Formula  Symmetry  Method  Result
orthorhombic Co2Mn3O8  Pmn2_1  HSE  modulus of elasticity (HSE06) 186 GPa; shear modulus calculated with the HSE06 hybrid functional 71 GPa; bulk modulus calculated with the HSE06 hybrid functional 167 GPa; specific modulus of elasticity 35.6 GPa cm³/g
hexagonal gadolinium indate  -  HSE  modulus of elasticity (HSE06) 169 GPa; shear modulus μ 64.3 GPa; bulk modulus (K) 154 GPa; lowest shear modulus over all planes and directions 56.6 GPa